tetragonal Fe1 Ga5 La1 (No. 123) by PBEsol (remark: not the ground state; doubtful) -> average volume per atom 18.2 Å³/atom
tetragonal Cr1 Lu1 Rh6 (No. 123) by MACE-MPA-0 (machine-learned potential) -> average volume per atom 14.9 Å³/atom
trigonal C2 Ta1 Ti3 Tl2 (No. 156) by PBEsol -> average volume per atom 15.0 Å³/atom
rhombohedral I6 In2 Na1 Y1 (No. 146) by PET-OMat-S (machine-learned potential) -> average volume per atom 44.7 Å³/atom
tetragonal Al1 Mg1 Pt2 (No. 123), -0.5% uniaxial strain along [001] by LDA -> average volume per atom 14.5 Å³/atom
tetragonal Al4 V2 Y1 (No. 139) by PBEsol -> average volume per atom 16.5 Å³/atom
tetragonal Br4 O1 Te1 (No. 87) by optPBE-vdW -> average volume per atom 28.4 Å³/atom
tetragonal Nb7 Sn1 (No. 139) by GFN1-xTB (tight binding) -> average volume per atom 18.4 Å³/atom
rhombohedral Cl1 Cs1 Se3 (No. 160) by PBEsol -> average volume per atom 41.8 Å³/atom
hexagonal Ge2 Mg1 (No. 191) by LDA -> average volume per atom 18.7 Å³/atom
V8Au (I4/mmm), +1% uniaxial strain along [001] by MACE-MPA-0 (machine-learned potential) -> average volume per atom 13.9 Å³/atom
monoclinic Al2 As1 Ga2 N3 (No. 8) by LDA -> average volume per atom 13.2 Å³/atom